Within PET-OMAD-S (machine-learned potential), zirconium titanium niobium nitride (ZrTi4Nb3N8) (space group #160) is found to have a Voigt–Reuss–Hill shear modulus of 142.1 GPa, a polycrystalline Young's modulus (Hill) of 362.1 GPa, a single-crystal elastic constant C11 of 439.3 GPa, a single-crystal elastic constant C12 of 148.1 GPa, a single-crystal elastic constant C13 of 206.2 GPa and a single-crystal elastic constant C33 of 408.1 GPa.